Computed values

[r2SCANh] Cr₈InO₄₈Te₈Y₇ (space group P1̄, #2): mean atomic volume = 12.1 Å3/atom